Computed values

1. V_O near the Al2O3/In0.5Ga0.5As(001) interface (As-terminated In0.5Ga0.5As), 2.8 Å into the amorphous Al2O3 from interface 1, the upper As-terminated (001) face of In0.5Ga0.5As against Al2O3, at a site bonded to 3 Al: HSE06 hybrid DFT (remark: one site in one model; shallow levels aren't counted) lowest-energy charge state over the entire In0.5Ga0.5As bandgap 0.00 e